Formula  Space group  System  Theory  Remark  Result
Si-I  -  interstitial Na atom (Na_i), minimum-energy configuration at every charge state  r2SCAN  -  relaxation volume (charge +1, Fermi level at the valence band top) 14.9 Å³; relaxation volume (charge +1, Fermi level at the conduction band bottom) 12.1 Å³; slope of the formation energy with tensile biaxial strain in the (001) plane (charge +1, Fermi level at the valence band top) -114 meV/%; slope of the formation energy with tensile strain under uniaxial stress along [110] (charge +1, Fermi level at the valence band top) -54 meV/%
monoclinic HfO2  P21/c  Cu on Hf's site, in its lowest form at each charge  DD-r2SCAN  the spin is unsure; not checked against measurements  relaxation volume (charge -1, Fermi level at the valence band top) -1.4 Å³; relaxation volume (charge -1, Fermi level at the conduction band bottom) -2.7 Å³
Hf2Si  I4/mcm, No. 140  off-center substitutional O at the Si site  r2SCAN  -  relaxation volume (192-site supercell) -0.1 Å³; distance from the defect atom to the nearest Hf atom 2.07 Å; displacement of the O defect atom from the center of its site 1.10 Å
Al6Re  Cmcm  Re on Al's site, the 8e Al site  r2SCAN  -  relaxation volume (224-site supercell) -1.3 Å³; distance from the defect atom to the nearest Al atom 2.62 Å